| Crystal | Space group | System | Method | Remark | Formation energy E_f [eV] |
|---|---|---|---|---|---|
| HfSTe | - | neutral hafnium monovacancy (V_Hf) in a sheet, under +2% of biaxial strain in its plane, 36-atom cell, from the pure elements | DFT-PBE | - | 4.58 |
| ReMoW2S8 | - | neutral S vacancy (next to 1 Mo, 1 Re and 1 W) in a sheet, 36-atom cell, from the pure elements | DFT-PBEsol | - | 1.43 |
| LaAlO3 | Imma | neutral hydrogen interstitial (H_i), 40-atom cell, from the pure elements | DFT-PBEsol | doubtful: it includes the strain energy of another functional's geometry | 3.15 |
| Au2InGa2 | P63/mmc | neutral Au vacancy, 30-atom cell, from the pure elements | DFT-r2SCAN | - | 1.43 |
| BeO | P4_2/mnm | neutral beryllium monovacancy (V_Be), 32-atom cell, O-rich | DFT-r2SCAN | - | 3.37 |
| auricupride (Cu3Au) | - | neutral gold-on-copper antisite (Au_Cu), 32-atom cell, Cu-rich | DFT-PBE | - | 0.31 |
| InGaAl2Se6 | P1 | neutral interstitial gallium (Ga_i), 30-atom cell, from the pure elements | DFT-PBEsol | doubtful | 0.90 |
| Ga4TeSeS2 | P3m1 | neutral gallium monovacancy (V_Ga) (site 2 of 4), 32-atom cell, from the pure elements | PBE+D3(BJ) | - | 2.78 |
| NbWSe4 | P-6m2 | neutral Nb vacancy, 24-atom cell, from the pure elements | optB88-vdW | doubtful: it includes the strain energy of another functional's geometry | 3.93 |
| ScIn3AlN5 | R3m | neutral nitrogen monovacancy (V_N) (site 2 of 5), 30-atom cell, from the pure elements | SevenNet-l3i5 (machine-learned potential) | - | 1.70 |
| ordered WSe0.25S1.75 | - | neutral sulfur monovacancy (V_S) (site 1 of 3) in a sheet, 36-atom cell, from the pure elements | DFT-PBEsol | - | 3.05 |
| ScInO3 | P63/mmc | neutral Sc interstitial, 30-atom cell, from the pure elements | SevenNet-0+D3(BJ) (machine-learned potential) | - | -0.44 |
| GdScFe4 | F-43m | neutral gadolinium monovacancy (V_Gd), 24-atom cell, from the pure elements | SevenNet-l3i5 (machine-learned potential) | not the ground state | 2.24 |
| NbWTe4 | P-6m2 | neutral Nb vacancy, 24-atom cell, from the pure elements | MACE-MPA-0 (machine-learned potential) | doubtful: it includes the strain energy of another functional's geometry | 2.65 |
| InAlS3 | P63/mmc | neutral In interstitial, 30-atom cell, from the pure elements | PET-OMat-S (machine-learned potential) | - | 1.65 |
| ordered PbS0.8Se0.2 | C2/m | neutral copper interstitial (Cu_i), 30-atom cell, from the pure elements | DFT-PBEsol | - | 1.27 |
| β-NaS | P63/mmc | neutral Na vacancy (site 2 of 2), 32-atom cell, S-rich | DFT-r2SCAN | - | 0.66 |
| TaSiC2 | P6_3mc | neutral silicon monovacancy (V_Si), 32-atom cell, from the pure elements | PET-MAD-S 1.6 (machine-learned potential) | - | 3.33 |
| ScGe2SbTe5 | P3m1 | neutral scandium monovacancy (V_Sc), 36-atom cell, from the pure elements | MACE-MPA-0 (machine-learned potential) | doubtful: it includes the strain energy of another functional's geometry | 3.59 |
| NiAl | R-3m | neutral nickel-on-aluminum antisite (Ni_Al), under +1.6% of biaxial strain in the (0001) plane ({111} on the underlying cubic axes), 32-atom cell, Al-rich | DFT-PBE | - | 1.33 |
| PbZnO2 | P4/nmm | neutral zinc monovacancy (V_Zn), 32-atom cell, from the pure elements | DFT-PBEsol | - | 2.90 |
| WMoSSe3 | Cm | neutral interstitial molybdenum (Mo_i), 24-atom cell, from the pure elements | MACE-MPA-0+D3(BJ) (machine-learned potential) | - | 1.90 |
| shandite-type Rh3Pb2Se2 | - | neutral selenium monovacancy (V_Se), 28-atom cell, from the pure elements | DFT-PBEsol | - | 2.54 |
| chalcopyrite ZnGeP2 | - | neutral germanium-on-phosphorus antisite (Ge_P), 32-atom cell, from the pure elements | PET-OMat-S+D3(BJ) (machine-learned potential) | - | 1.26 |